{"compound": "Ag₄InF₈", "space_group": "#166", "method": "r2SCAN", "plasma frequency [eV]": 0.75, "root-mean-square Fermi velocity [×10⁵ m/s]": 0.86, "ρ·λ [×10⁻¹⁶ Ω m²]": 84.8, "minimum plasma energy ħω_p [eV]": 0.09, "maximum Drude plasma frequency [eV]": 0.91, "product of bulk resistivity and mean free path (ρ0λ) along the optimal axis [×10⁻¹⁶ Ω m²]": 57.0}
{"compound": "CuMnGeS₄", "space_group": "#74", "method": "r2SCAN", "plasma frequency [eV]": 2.48, "root-mean-square Fermi velocity [×10⁵ m/s]": 3.57, "ρ·λ [×10⁻¹⁶ Ω m²]": 30.2, "minimum plasma energy ħω_p [eV]": 2.31, "maximum Drude plasma frequency [eV]": 2.58, "product of bulk resistivity and mean free path (ρ0λ) along the optimal axis [×10⁻¹⁶ Ω m²]": 27.2}
{"compound": "Y₂Ir₂In", "space_group": "#71", "method": "r2SCAN", "plasma frequency [eV]": 3.75, "root-mean-square Fermi velocity [×10⁵ m/s]": 4.19, "ρ·λ [×10⁻¹⁶ Ω m²]": 15.8, "minimum plasma energy ħω_p [eV]": 2.96, "maximum Drude plasma frequency [eV]": 4.59, "product of bulk resistivity and mean free path (ρ0λ) along the optimal axis [×10⁻¹⁶ Ω m²]": 11.2}
{"compound": "Sc2IrGa5", "space_group": "I4/mmm", "method": "r2SCAN", "plasma frequency [eV]": 5.74, "root-mean-square Fermi velocity [×10⁵ m/s]": 6.95, "ρ·λ [×10⁻¹⁶ Ω m²]": 11.0, "minimum plasma energy ħω_p [eV]": 5.33, "maximum Drude plasma frequency [eV]": 5.94, "product of bulk resistivity and mean free path (ρ0λ) along the optimal axis [×10⁻¹⁶ Ω m²]": 10.4}